First-principles data

orthorhombic europium borohydride (Pbcn), (001)-oriented surface, H termination above H by r2SCAN -> Eu magnetic moment (topmost sites, within atomic spheres) 6.75 μ_B
cubic Nb3Cr3N (Fd-3m), (100)-oriented surface, a half layer of Cr2N2 termination above 2 Cr by r2SCAN -> Cr magnetic moment (topmost sites, within atomic spheres) 3.46 μ_B
trigonal BaSrFe4O8 (P-31m), (0001)-oriented surface, a half layer of BaO2 termination above 2 Fe by r2SCAN+U -> Fe magnetic moment (topmost sites, within atomic spheres) 3.62 μ_B
tetragonal calcium iron arsenide (I4/mmm), (001)-oriented surface, a half layer of Ca termination above As by r2SCAN -> Fe magnetic moment (topmost sites, within atomic spheres) 2.83 μ_B
Mn2TiO6 (P-31m), (0001) surface, ending in half a plane of Ti over 3 O by r2SCAN+U -> Mn magnetic moment (topmost sites, within atomic spheres) 2.36 μ_B
tetragonal Fe3B (I-4), (110) surface, ending in Fe over Fe and FeB by r2SCAN -> Fe magnetic moment (topmost sites, within atomic spheres) 2.80 μ_B
Gd2SiO5 (P21/c), (10-1) surface, ending in O over 2 O by r2SCAN -> Gd magnetic moment (topmost sites, within atomic spheres) 6.84 μ_B
monoclinic PdH2S4O14 (P21/c), (101)-oriented surface, O (out of SO3) termination above H, SO (out of SO3), a half layer of O, a half layer of O, O, a half layer of O, 2 O (out of SO3), S, H, Pd, S, SO2 (out of SO3) and 2 O by r2SCAN+rVV10 -> Pd magnetic moment (topmost sites, within atomic spheres) 0.00 μ_B
Rh2FeSn (I4/mmm), (001) surface, ending in half a plane of FeSn over 2 Rh by r2SCAN -> Fe magnetic moment (topmost sites, within atomic spheres) 3.38 μ_B, Rh magnetic moment (topmost sites, within atomic spheres) 0.53 μ_B
Sr3CoIrO6 (R-3c), (11-20) surface, ending in 2 Sr over 2 O by r2SCAN -> Co magnetic moment (topmost sites, within atomic spheres) 2.65 μ_B, Ir magnetic moment (topmost sites, within atomic spheres) 0.42 μ_B
triclinic C3H8Cl5N2NaO2Os (P-1), (101)-oriented surface, H termination above O by r2SCAN+rVV10 -> Os magnetic moment (topmost sites, within atomic spheres) 0.95 μ_B
BaVS3 (Cc), (010) surface, ending in S over Ba by r2SCAN -> V magnetic moment (topmost sites, within atomic spheres) 0.89 μ_B
cubic GaTi4S8 (F-43m), (100)-oriented surface, 2 S termination above 2 S and 2 Ti by r2SCAN -> Ti magnetic moment (topmost sites, within atomic spheres) 0.32 μ_B
orthorhombic Ti3VC2 (Imma), (011)-oriented surface, C termination above 2 Ti by r2SCAN -> V magnetic moment (topmost sites, within atomic spheres) 0.09 μ_B
tetragonal FePd3Pt4 (I4/mmm), (101)-oriented surface, a half layer of Fe termination above Pt by r2SCAN -> Fe magnetic moment (topmost sites, within atomic spheres) 3.54 μ_B, Pt magnetic moment (topmost sites, within atomic spheres) 0.32 μ_B, Pd magnetic moment (topmost sites, within atomic spheres) 0.17 μ_B
tetragonal GdCo2Si2 (I4/mmm), (101)-oriented surface, a half layer of Gd termination above Co by r2SCAN -> Gd magnetic moment (topmost sites, within atomic spheres) 7.11 μ_B